We ran PBE0-D3(BJ)/SMD//B3LYP-D4 with no outer waters on the aqueous conversion of [Ce(NH3)(OH)(H2O)7]³⁺ (capped square antiprismatic, singlet) to [Ce(NH3)(OH)(H2O)5]³⁺ (capped trigonal prismatic, singlet) (balanced by liquid water) (remark: not checked against measurements) and found that its standard Gibbs energy change at 25 °C is -11.2 kJ/mol.
We ran PBEsol on r2SCAN+rVV10 geometries on SrTiO3 crystallized in a perovskite lattice ((001) film at 0% biaxial strain, space group Cc, pseudocubic axes a ≤ b) (remark: not checked against measurements; its symmetry isn't settled) and found that its mean Born effective charge of O along a is -3.22 e, its mean Born effective charge of O along b is -3.22 e and its mean Born effective charge of O along c is -3.23 e.
When an isolated pair of neutral H and Os atoms (lowest electronic state found, relative to the separate atoms) is calculated with scalar-relativistic MP2 (remark: not checked against measurements), the interaction energy (0.2 Å apart) is 1278.9 eV, the interaction energy (0.25 Å apart) is 776.7 eV, the interaction energy (0.35 Å apart) is 349.3 eV and the interaction energy (0.4 Å apart) is 247.7 eV.
When an N dangling bond (backed by three Ga) near the interface of Si3N4 on the polar faces of GaN (1.0 Å into the GaN from interface 2, the N face, (000-1), of GaN against Si3N4) is calculated with HISS (remark: one site in one model; a metastable level in HSE06; the defect moves or rebonds away from this site; a nearby site is lower; a lower state of another sort isn't counted; the same calculation in HSE06 failed its lab check on Si and SiC), the transition level above valence band of GaN (+1/0) is 2.07 eV and the transition level above valence band of GaN (0/-1) is 1.29 eV.
When the reaction CH3C(C)CH2* → CH3C(C)CH* + H* on Al/Co-terminated CoAl(110) is calculated with harmonic transition-state theory on RPBE//rev-vdW-DF2, the log10 of the forward rate constant in s⁻¹ (200 °C) is 4.2, the log10 of the forward rate constant in s⁻¹ (300 °C) is 5.8, the log10 of the forward rate constant in s⁻¹ (400 °C) is 6.8 and the log10 of the backward rate constant in s⁻¹ (300 °C, per site at unit coverages) is 5.4.
We ran r2SCAN+rVV10 on the reaction Ni(CO)2* + 2 Cl* → Ni vacancy + NiCl2(CO)2(g) at a top Ni atom (originally bonded to 5 Cl) on (10-14) NiCl2 surface (1.44 nm² cell) (remark: not checked against measurements) and found that its desorption energy of the etch product is 2.03 eV.
We ran transition-state theory on rev-vdW-DF2//r2SCAN+rVV10 (no better than guessing on published processes) on the initial uptake of MoCl5 after the inhibitor 2,2,6,6-tetramethyl-3,5-heptanedione (enol) (100 Pa; a full layer wherever it stays) on bare W(110) vs. amorphous Si3N4, NH2 and NH densities 4.3 and 4.3 nm⁻² (precursor at 10 Pa) (remark: this method missed its lab check on sticking probabilities; first steps on ideal surfaces, not a film's selectivity; one patch of a glass that a learned potential made; the limits are for a further step that takes 1 s or no time; the slab has a lower form; this approach missed its lab check on selectivity; uptake on Si3N4 may be too high; uptake on W(110) may be too high) and found that its lower limit of log10 of the uptake rate on W(110) over that on Si3N4 (550 °C) is 0.4 and its upper limit of log10 of the uptake rate on W(110) over that on Si3N4 (550 °C) is 1.4.
When the 180° domain wall parallel to (10-10) in Ga0.954B0.046N (wurtzite, P6_3mc) (the zigzag inversion boundary IDB*, one random arrangement of 216 sites) is calculated with LDA on r2SCAN+rVV10 geometries (remark: not checked against measurements), the wall energy is 343 mJ/m² and the mean barrier for the wall to move one step, held flat is 575 mJ/m².
When the gas-phase reaction SnMe4 → SnMe3 + Me is calculated with a collision-limit estimate on r2SCAN-D4//PBE0-D3(BJ) (remark: not checked against measurements), the log10 of an upper bound on the high-pressure rate constant in s⁻¹ (200 °C) is -10.6, the log10 of an upper bound on the high-pressure rate constant in s⁻¹ (300 °C) is -5.5 and the log10 of an upper bound on the high-pressure rate constant in s⁻¹ (400 °C) is -1.9.
We ran ωB97M-V/SMD//B3LYP-D4 with no outer waters on aqueous [RuOF3(OH)(H2O)] (distorted octahedral, singlet) and found that its HOMO energy is -11.489 eV, its LUMO energy (may be a diffuse state) is -3.037 eV, its continuum solvation energy is -74.2 kJ/mol and its dipole moment is 5.43 D.
When the reaction RuCp2* → Ru(Cp)* + (Cp)* on Ru(0001) precovered with 3.8 NH per nm² (1.59 nm² cell) is calculated with optB88-vdW//rev-vdW-DF2 (remark: the same calculation in rev-vdW-DF2 missed its lab check on clean surfaces' barriers; the saddle is mainly another motion than the bond's breaking), the activation barrier from the adsorbed reactant is 1.60 eV and the energy of the transition state relative to the gas-phase reactant is 0.72 eV.
We ran B2GP-PLYP-D3(BJ)//ωB97X-D3(BJ) on the gas-phase dissociative electron attachment e⁻ + HNsBu2 → NsBu2 + H⁻ (parent molecule: di-sec-butylamine) (remark: not checked against measurements) and found that its thermochemical threshold energy at 0 K is 3.33 eV.